Simulation summary

* In16PbAs15 (space group I-43m), no spin: r²SCAN+rVV10 average volume per atom 28.7 Å³ per atom
* orthorhombic InHf₃N (space group #63), Ti in dilute solid solution: r2SCAN titanium heat of solution -0.28 eV, solution enthalpy ΔH_sol of Ti at the solid solubility limit 0.06 eV, volume change per Ti solute atom -4.0 Å3